Simulation summary

Formula & Symmetry & System & Method & Margin from the conduction edge up to the lowest empty d level by G0W0 from HSE06 [eV] \\
\hline
orthorhombic chromium difluoride (CrF2) & Immm & start: HSE06 & spin-polarised G₀W₀@HSE06 & 0.89 \\
monoclinic sodium nickel platinum oxide (Na3Ni3PtO8) & C2/m & start: HSE06 & spin-polarised G₀W₀@HSE06 & 0.00 \\
orthorhombic chromium sulfide chloride (CrSCl) & Pmmn & - & spin-polarised G₀W₀@HSE06 & 0.00 \\
perovskite KNiF3 & Pm-3m & start: HSE06 & spin-polarised G₀W₀@HSE06 & 0.00 \\
CoCl & P63/mmc & start: HSE06 & spin-polarised G₀W₀@HSE06 & 1.66 \\
rhombohedral sodium vanadium fluoride (NaVF3) & R3c & start: HSE06 & spin-polarised G₀W₀@HSE06 & 2.43 \\
rhombohedral CoFe2GeO6 & R3 & start: HSE06 & spin-polarised G₀W₀@HSE06 & 0.00 \\
triclinic lithium nickel iron oxide (LiNiFe2O4) & P1 & start: HSE06 & spin-polarised G₀W₀@HSE06 & 0.00 \\